At the HISS level, Cl incorporated on the C sublattice (site 1 of 2) in Ti₈C₄N₃O (#166) (1 in 8) shows a density of states within about 0.4 eV of the Fermi level of 0.254 states/eV per atom.
According to hybrid DFT (HSE06), Hg2Zn8S2Te5Se3 (C2) has a median energy of the optical transitions of 5.489 eV.
According to DFT (r2SCAN), C15 YbFe₂ has a spin polarisation near the Fermi level of -82.66 % and a largest spin moment on one atom of 2.619 μB.
According to DFT-LDA, ScAlGe(001) surface (#139) (13.7 Å film) has a computed band gap of 0.00 eV.
At the DFT (r2SCAN) level, Nb₂VC₂ (#127) shows a density of states within about 0.4 eV of the Fermi level of 0.449 states/eV per atom, a shear modulus (Hill average) of 157.7 GPa, a Young's modulus (Hill average) of 398.8 GPa, an elastic constant C11 of 491.2 GPa, an elastic constant C12 of 179.8 GPa and an elastic constant C13 of 176.0 GPa.
At the DFT-LDA level, CoSn₂ (#140) (remark: doubtful: it includes the strain energy of another functional's geometry) shows a formation energy of -0.06 eV per atom.
According to SG4, the (001) surface of Mg4CuGa (C2/c) (7.2 Å film) has a computed band gap of 0.00 eV.
According to DFT (r2SCAN), Bi incorporated on the Te sublattice in ordered Mg₀.₅Cd₀.₅Se₀.₇₅Te₀.₂₅ (#160) (1 in 4) has a lattice constant a of 4.330 Å, a lattice constant c of 43.14 Å, a mean distance from the doped site to its 4 nearest neighbours of 2.821 Å and a change in volume per atom of 0.176 %.
According to DFT (r2SCAN), Sc₅BiTe₄(010) surface (#71) (5.8 Å film) has a mean distance to the nearest neighbour of 2.910 Å, a distance between the film's outermost nuclei of 3.751 Å and a shortest distance between two atoms of 2.896 Å.
At the DFT (PBEsol) level, ordered Sc₀.₅In₀.₂₅Al₀.₂₅N(110) surface (#99) (8.9 Å film) shows a surface energy of 0.97 J/m².
According to DFT (r2SCAN), Nb substituting for Ti (14-fold site) in Ti2Pt2Cu2InAl (P-4m2) (1 in 8) has a lattice constant a of 4.337 Å, a lattice constant c of 6.425 Å, a mean distance from the doped site to its 14 nearest neighbours of 2.939 Å and a change in volume per atom of 0.419 %.
At the MACE-MPA-0 (machine-learned potential) level, Fe₂Pt₂PdNi₂(100) surface (#12) (8.1 Å film) shows a surface energy of 2.24 J/m².
According to TM, YZrN₂(110) surface (#123) (7.0 Å film) has a computed band gap of 0.00 eV.
According to BEEF-vdW, Co₂Pt(110) surface (#139) (5.6 Å film) has a computed band gap of 0.00 eV.
At the DFT (PBEsol) level, a neutral Sb vacancy (site 3 of 3) in In6P2AsSb3 (Pmm2) (24-atom cell, from the pure elements) shows a formation energy of 1.81 eV.
At the DFT (PBEsol) level, the (110) surface of FeCoZn (I4mm) (10.1 Å film) shows a surface energy of 2.03 J/m².
At the DFT (PBEsol) level, Pd₂Sn₃ (#194) shows a bulk modulus of 103 GPa.
According to DFT (r2SCAN), La₆Al₇ (#166) has a volume of 25.2 Å³ per atom.
According to DFT (PBEsol), LaCoN₃(010) surface (#12) (4.0 Å film) has an electron affinity of 2.64 eV.
At the LDA+SOC level, Nb substituting for U in UReB4 (Cmmm) (1 in 4) (remark: doubtful: it includes the strain energy of another functional's geometry) shows a substitution energy of 1.50 eV.
According to r2SCAN+D3(BJ), a neutral Nb vacancy in NbW₃ (#131) (32-atom cell, Nb-rich) has a formation energy of 3.34 eV.
At the HSE12 level, Co4InO8 (F-43m) (remark: doubtful: the run may have ended in a false, metastable or unconverged electronic or spin state) shows a largest spin moment on one atom of 0.200 μB.
At the AM05 level, BaSn₂O₃ (#63) (remark: doubtful: it includes the strain energy of another functional's geometry) shows a formation energy of -1.80 eV per atom.
At the MACE-MPA-0+D3(BJ) (machine-learned potential) level, Ba₂In₂O₅ (#12) (remark: without LO-TO splitting) shows a highest zone-center phonon frequency of 533 cm⁻¹.